At the DFT (r2SCAN) level, YRh6Sb4 (space group P-6m2) shows a density of states at the Fermi level with spin-orbit coupling of 0.50 per eV per atom.
At the DFT (r2SCAN) level, orthorhombic Ag₂Au₃In (space group Cmmm) shows a Fermi-level density of states of 0.30 per eV per atom.
According to r2SCAN+U shifted to the HSE06 gap, triclinic Li₅Fe₃O₂F₁₀ (space group P1) has an optical absorption edge at 1 μm⁻¹ (direct transitions only) of 3.20 eV, a calculated blueshift of the absorption onset from the bandgap of 0.32 eV, an optical absorption edge at 10 μm⁻¹ (direct transitions only) of 3.84 eV, an absorption coefficient at 589 nm from direct transitions of 0.00 per μm and a limiting efficiency of a 0.5-micrometre-thick solar cell based on the direct absorption spectrum of 1.9 %.
At the DFT (r2SCAN) level, orthorhombic BaSb₂Xe₅F₂₂ (space group Fmmm) (remark: elastically unstable) shows a crystal density of 4.17 g/cm^3.
At the r2SCAN+rVV10 level, hexagonal BaTiTe₃ (space group P6₃/mmc) shows a cell volume per atom of 31.8 Å^3/atom.
According to DFT (r2SCAN), orthorhombic Rh₂PtZn₈ (space group Immm) has an ε″ (interband, 0.5 eV) of 75, an ε″ (interband, 0.75 eV) of 52, an ε″ (interband, 1 eV) of 32, an ε″ (interband, 1.25 eV) of 20, an ε″ (interband, 1.5 eV) of 16 and an ε″ (interband, 2 eV) of 17.
According to DFT (r2SCAN), Sr4Pt3Zn (space group Pmm2) has a wavelength of the reflectance dip of 400 nm and a reflectivity at the bottom of the spectral dip of 40 %.
At the r2SCAN+rVV10 level, CuSnTe2 (space group P2/m) shows an electric field gradient Vzz at Cu of 0.87 ×10²¹ V/m², an EFG asymmetry (Cu) of 0.04, a Cu quadrupolar coupling constant CQ (absolute value) of 4.64 MHz and a highest nuclear quadrupole resonance frequency of copper of 2.32 MHz.
According to DFT (r2SCAN), monoclinic BeAlF₅ (space group C2/c) has an average electron effective mass of 0.60 m₀.
According to r2SCAN+U, monoclinic Rb₂NaUCl₈ (space group P2/m) has a U-projected spin moment magnitude from a calculation with spin-orbit coupling of 1.02 μB and a total spin moment M_spin with spin–orbit coupling (SOC) of 0.93 μB per formula unit.
At the DFT (r2SCAN) level, rhombohedral Cu₄SnP₁₀ (space group R3m) shows a slope of Eg versus pressure of -59.6 meV/GPa, a calculated band gap volume deformation potential of 3.92 eV, a calculated hydrostatic deformation potential of the lowest direct gap (dE/d ln V) of 2.34 eV and a bulk modulus −V(∂P/∂V) of 65.8 GPa.
At the DFT (r2SCAN) level, hexagonal SmCo₃Ga₂ (space group P6/mmm) shows an electric field gradient Vzz at Ga of -9.59 ×10²¹ V/m², an EFG asymmetry (Ga) of 0.77, a Ga quadrupolar coupling constant CQ (absolute value) of 39.7 MHz and a highest nuclear quadrupole resonance frequency of gallium of 21.7 MHz.